Compound, Symmetry, Functional, Re ε_r at 633 nm wavelength, ε_2 at 633 nm
SrAg2Sb2, I4/mmm, r2SCAN+rVV10, 0.93, 10
Y2Ir7B3, P6/mmm, r2SCAN meta-GGA, 6.1, 25
rock-salt HoSe, Fm-3m, r2SCAN meta-GGA, -6.3, 2.1
Nb6CoAl, Pm-3, r2SCAN meta-GGA, -11, 33
CrRh4, I4/mmm, r2SCAN meta-GGA, -28, 34
ZrCu4In, F-43m, r2SCAN meta-GGA, -17, 34
BaPdAuSn2, P4/nmm, r2SCAN meta-GGA, -9.9, 15
Ti4Ru5Zn, P4/mmm, r2SCAN meta-GGA, 23, 31
Ba2Ag3Zn2, C2/m, r2SCAN meta-GGA, -7.5, 14
NbW6Mo5, Immm, r2SCAN meta-GGA, 0.13, 26
Mg14ZnSn, Amm2, r2SCAN meta-GGA, -33, 14
BaZrSb2, R-3m, r2SCAN+rVV10, 3.5, 8.5
LiPd3Ga, Cmcm, r2SCAN meta-GGA, -8.0, 13
Nb2Si, Pnma, r2SCAN meta-GGA, 3.4, 27
CaAuCd, Pnma, r2SCAN meta-GGA, -4.7, 15
SrPd2GaAs, P4/nmm, r2SCAN meta-GGA, -8.0, 7.2
Ca2NiIrN2, P4_2/mnm, r2SCAN meta-GGA, -0.52, 6.3
Fe5Co2, I4/mmm, r2SCAN meta-GGA, -4.2, 19
La3Ir2PtZn3, P-62m, r2SCAN meta-GGA, -2.5, 21
Y4AuS2, Cmcm, r2SCAN meta-GGA, -1.2, 7.8
LaTaNbGe2, I-4m2, r2SCAN meta-GGA, 5.5, 24
La2ScMg6, P6/mmm, r2SCAN meta-GGA, -10, 17
Sm4Pd10In21, C2/m, r2SCAN meta-GGA, -4.0, 25
Y5Sb4S, I4/m, r2SCAN+rVV10, 9.7, 9.7